Calculated properties

VFeCoRu [Pmmm, orthorhombic] by r2SCAN + spin-orbit coupling -> magnetic anisotropy field H_K 1.6 T
FeCoNiPt [Pmmm] by r2SCAN + spin-orbit coupling -> magnetic anisotropy field H_K 11 T
Co3Ni2Ir4 [C2/m, monoclinic] by r2SCAN + spin-orbit coupling -> magnetic anisotropy field H_K 17 T
Co5Zn [P-62m, hexagonal] by r2SCAN + spin-orbit coupling -> magnetic anisotropy field H_K 2.7 T
Fe3C [R-3c] by r2SCAN + spin-orbit coupling -> magnetic anisotropy field H_K 1.2 T
Ti2FeCo3 [P-3m1, trigonal] by r2SCAN + spin-orbit coupling -> magnetic anisotropy field H_K 0.44 T
Ni3Pd4Cu [C2/m] by r2SCAN + spin-orbit coupling -> magnetic anisotropy field H_K 1.6 T
HfNbNi14 [P4/mmm, tetragonal] by r2SCAN + spin-orbit coupling -> magnetic anisotropy field H_K 1.1 T